With r2SCAN, we obtain for LiCd₂InS₄ in #121 an electron DOS effective mass of 0.23 m_0, a conduction band effective density of states N_c at room temperature of 2.8e+18 per cm³, an energy distance from the lowest conduction band to the next of 1.79 eV, a m_h of 1.0 m_0, a density of states effective mass of holes of 2.3 m_0 and an effective density of states in the valence band at room temperature of 9e+19 per cm³.

With r2SCAN, we obtain for YPdP in #62 a Fermi-level density of states of 0.026 per eV per atom.

Calculations on FeNi3Al4 in P4/mmm with r2SCAN yield a net magnetic moment μ of 0.00 μB per atom.

Calculations on VNi12Al3 in P4/mmm with r2SCAN yield a resistivity–mean free path product along the worst axis of 39.7 ×10⁻¹⁶ Ω m² and a spin polarization P of the electric current of 4 %.

Calculations on Cs3KCl4 in Cmmm with r2SCAN+rVV10 shifted to the HSE06 gap yield a direct absorption edge (α = 1 μm⁻¹) of 6.24 eV, a computed absorption edge offset above E_g of 0.11 eV, a direct absorption edge (α = 10 μm⁻¹) of 6.81 eV, an absorption coefficient at 589 nm from direct transitions of 0.00 per μm and an ideal solar conversion efficiency of a 0.5 micron thick PV cell without phonon-assisted absorption of 0.0 %.

With r2SCAN+rVV10, we obtain for SrAl₂Br₈ in #13 an average Sr Bader charge of 1.62 e, an average Al Bader charge of 2.36 e and an average Br Bader charge of -0.79 e.

Calculations on Ti₅WZn₄ in #123 with r2SCAN yield an average Ti Bader charge of 1.13 e, an average W Bader charge of -1.40 e and an average Zn Bader charge of -1.06 e.

Calculations on La₃Pd₇P₄ in #12 with r2SCAN yield an average interband contribution to Im(ε) in the 800–2500 nm range of 22.